{"formula": "WRhNi2", "sg": "I4/mmm", "case": "-1.5% biaxial strain in the (100) plane", "xc": "AM05", "remark": "doubtful: the average over energy may be far from the value at the Fermi level itself, and can even change the other way", "electronic density of states near the Fermi level (within about 0.2 eV) [states/eV per atom]": 0.701}